{"formula": "MnCoNi2", "sg": "C2/m", "xc": "LDA", "average nearest-neighbor distance at the 12-coordinate Mn site [angstrom]": 2.409}